Calculated properties

a cubic NiO(100)/tetragonal SrS2(112) junction was studied in r²SCAN+rVV10, where its work of separation equals 1.10 J/m², its shortest distance across equals 2.30 Å and its interface dipole equals 0.435 eV.

Within r²SCAN+rVV10 with HSE06 band edges, a tetragonal TbVO4(110)/monoclinic Ba2TiO4(010) heterostructure (remark: 4f levels left out) is found to have a valence offset (film less substrate) of -2.01 eV and a conduction offset (film less substrate) of -3.32 eV.

a rhombohedral NiS(11-20)/monoclinic Y2SiO5(20-1) junction was studied in r²SCAN+rVV10 (remark: this method failed a lab check: work of separation), where its work of separation equals 0.671 J/m².

a cubic SrTiO3(110)/monoclinic ScAl3N4(010) [wurtzite (11-20)] junction was studied in r²SCAN+rVV10, where its work of separation equals 1.94 J/m², its shortest distance across equals 1.75 Å and its interface dipole equals 0.233 eV.

Within r²SCAN with HSE06 band edges, the RhGe/AlP(110) metal-semiconductor junction (remark: this method failed a lab check: a barrier's change between two contacts on one III–V crystal; this method failed a lab check: a barrier's change between two nitrides or other such compounds on Si or Ge) is found to have an electron barrier of 0.838 eV and a hole barrier of 1.42 eV.

Pm-3n Mo3Ge(100) on C2/c BiVO4(010) was studied in r²SCAN+rVV10 with HSE06 band edges (remark: this method failed a lab check: a barrier's change between two metals on one substrate), where its electron barrier equals 0.294 eV and its hole barrier equals 2.84 eV.

Within r²SCAN, Ru3Cr on amorphous ZrO2 (remark: a learned potential made the glass) is found to have a work function of the parted electrode of 4.41 eV and a unrelaxed work of separation of 2.40 J/m².

an orthorhombic HfGe2(010)/orthorhombic Cd2GeAs4(001) junction was studied in r²SCAN+rVV10 (remark: this method failed a lab check: work of separation), where its work of separation equals 1.36 J/m².